Computed values

transition-state theory on r²SCAN+rVV10 gives the reaction Hf-O + H2 → Hf-H + H-O of one molecule with one Hf-O bond in amorphous Hf2Si2O5N2 (at one 2.11 Å bond picked as typical, with the attacked Hf bonded to 4 O and 2 N, and the leaving O to 1 Si and 2 Hf at angles of 97° and 100° to the bond) (remark: not checked against measurements; a learned potential made the glass; other bonds change too; includes the molecule's move from another atom, where it may react more easily; no tunnelling or back reaction) a lg A at 25 °C (prefactor A in s⁻¹, incl. ZPVE contribution) of 13.1, a lg A at 400 °C (prefactor A in s⁻¹, incl. ZPVE contribution) of 12.9 and a lg A at 900 °C (prefactor A in s⁻¹, incl. ZPVE contribution) of 12.7.